With PBE, we obtain for H2HfTeO6 (R-3) a ρ_calc of 7.211 g/cc, a mean nearest-neighbor separation of 1.571 Å, a unit-cell edge length a of 4.686 Å, a unit-cell edge length c of 14.68 Å and an average nearest-neighbor distance at the 6-coordinate Te site of 1.958 Å.